{"compound": "Bi₄(P₂Se₆)₃", "space_group": "P1̄, No. 2", "system": "substitutional S on the Se site, 2i site at (0.17, 0.78, 0.3), under the growth conditions most favorable for the defect", "method": "r2SCAN+rVV10 with HSE06 band edges", "energy of defect formation with the Fermi level at the gap centre [eV]": -0.03}